low quartz (SiO2), C_Si-F_O pair, charge 0, spin 1/2, about C1 symmetry, nucleus: O with 1 C at 1.37 Å and 1 Si at 1.64 Å, 1.37 Å from the atom with the most spin
functional: HSE06 hybrid DFT
p-projected spin magnetization within the atom's PAW sphere: 0.065 electrons